Formula; Space group; Case; Method; Remark; Result
gallium mononitride; -; Al–Fe defect pair (Al_Ga–Fe_Ga), charge 0, spin 5/2, about C1 symmetry, nucleus: Ga with 4 N at 1.94 to 1.95 Å, 3.18 Å from the atom with the most spin, the higher in isotropic coupling's size of 2 such; PBEsol on HSE06 geometries; -; "⁶⁹Ga quadrupole coupling constant -2.54 MHz; Voronoi spin population of the atom 0.014 electrons"
Ir(C2H4)(acac) + CH3OH → IrH(C2H4)(CH3O)(acac) (gas phase, oxidative addition); -; acac: acetylacetonate; ωB97X-D3(BJ); -; Hirshfeld charge on Ir in the product 0.32 e
aqueous conversion of [Zn(C5H10NO2S)(H2O)3]⁺ (octahedral, singlet, ligand bound by 1 amine N, 1 carboxyl O and 1 thioether S) to [Zn(C5H10NO2S)(H2O)2]⁺ (square pyramidal, singlet, ligand bound by 1 amine N, 1 carboxyl O and 1 thioether S); -; "balanced by liquid water; ligand, in any protonation state: L-methioninate"; r²SCAN-D4/SMD//B3LYP-D4 with no outer waters; not checked against measurements; standard-state Gibbs free energy change (25 °C) 5.0 kJ/mol
alpha-quartz germanium(IV) oxide; P3121; H interstitial defect, total magnetization (μB): 1 for q = 0, 0 for q = -1; HISS; one charge is never the lowest (negative U); "total mass-weighted distortion ΔQ (0/-1) 9.66 amu^½ Å; largest atom displacement on changing charge state, 0/-1 0.90 Å"
hydroxylated m-HfO2(-111) with 2.3 terminal and 2.3 bridging OH groups per nm²; -; "band of the antisymmetric Si-C stretch of CH3 bonded to Si (mixed with the rock of CH3 bonded to Si; 2 modes per cell) at the reacting site after the step O-H* + SiMe3(NMe2) → O-SiMe3* + HNMe2, computational cell 1.3 nm² in area"; DFT-PBEsol; the product may have lower forms; bond length averaged over the stretching bonds 1.869 Å
gas-phase oxidative addition of SiH4 at Ir(hfac)(CO)2 to form IrH(SiH3)(hfac)(CO)2; -; hfac: hexafluoroacetylacetonate; ωB97M-V//ωB97X-D3(BJ); -; "Eckart tunneling correction factor for the highest transition state at 100 °C 1; Eckart tunneling correction factor for the highest transition state at 200 °C 1; Eckart tunneling correction factor for the highest transition state at 300 °C 1; Eckart tunneling correction factor for the highest transition state at 400 °C 1"
hexagonal aluminium nitride; P63mc; Na interstitial at the c-screw threading dislocation, [0001] Burgers vector, [0001] line, energetically preferred core among those found, defect–defect distance along the line 10.0 Å; HSE06 on r²SCAN geometries; "the same calculation in r2SCAN missed its lab check in Si; the core shifts or is rebuilt, so it depends on the defects' spacing"; "segregation energy to the dislocation with EF at VBM + 1.8 eV, sign chosen so that positive means attraction 3.73 eV; segregation energy to the dislocation with EF at VBM + 3.94 eV, sign chosen so that positive means attraction 6.17 eV"
low-cristobalite SiO2(101) (single-silanol coverage: 4.9 nm⁻²); -; "band of the torsion of OH bonded to Si (mixed with the bend of OH bonded to Si; the higher in wavenumber of 2 such; one mode per cell) at the reacting site after the step Hf-O-H* + SiH(NMe2)3 → Hf-O-SiH(NMe2)2* + HNMe2 (earlier: HfCl4 binds at O-H and loses Cl as HCl, then H2O replaces the grafted group's Cl with OH, releasing HCl (three times)), computational cell 1.6 nm² in area"; r²SCAN+rVV10; "not checked against measurements; the product may have lower forms"; surface-normal component of the infrared intensity per cell 12 km/mol
NbN; Fm-3m; in biaxial tension in (111), equal strains in the plane, free along its normal; DFT-r2SCAN; in r2SCAN the structure is unstable, or nearly so, even before it's strained; "out-of-plane strain at 0.8% biaxial strain -1.1 %; out-of-plane strain at 2% biaxial strain -2.4 %; out-of-plane strain at 4% biaxial strain -4.4 %; out-of-plane strain at 6% biaxial strain -6.3 %; out-of-plane strain at 8% biaxial strain -8.2 %; out-of-plane strain at 10% biaxial strain -10.4 %"
HfB2; P6/mmm; dissolved Ta, rich limits set by the pure elements or spontaneous vacancies, ignoring other compounds; optB86b-vdW on r²SCAN geometries; "the same calculation in r2SCAN missed its lab check; may not be converged with the cell's size; this route is in doubt"; "equilibrium Ea for Hf-vacancy-assisted diffusion from the ground-state site, Hf-rich 11.61 eV; equilibrium activation energy Q for diffusion via Hf vacancies in the B-rich limit, measured from its lowest-energy site 8.48 eV"
hexagonal wurtzite-phase CdSe, space group P6₃mc (No. 186), with Cl on 6.25% of the Se sites (1.1×10^21 cm^-3); -; periodic doping, neutral charge state, lattice vectors held at pristine r2SCAN+rVV10 values, SOC off; HSE06 on r²SCAN geometries; this method missed its lab check; "theoretical carrier-induced bandgap shift at matched electron density (undoped host, uniform neutralising background) -0.128 eV; absorption-edge upshift ΔE (undoped host + jellium, same electron concentration n) 1.534 eV; optical effective mass of the undoped host with the same number of electrons added in a jellium background 0.433 mₑ; bare plasma energy of the jellium-doped host at the same electron density 1.87 eV"
substitutional Si on Al sites at the IrAl(110)/O-terminated α-quartz SiO2(0001) coincidence interface; -; ground-state solute site, one solute per 1.27 nm² of interface, lattice-matched at 10:6 surface cells with a 0° twist, SiO2 strained by 1.4% and -0.6%; DFT-r2SCAN; "an idealized interface, with no sites tried inside the SiO2; the partner has distorted; the host has moments that may be an artifact"; "minimum Si-Ir distance from the solute 2.44 Å; minimum Si-Al distance from the solute 2.97 Å; Bader charge of the silicon solute 0.92 e; V_Voronoi of the Si solute 16.7 Å3"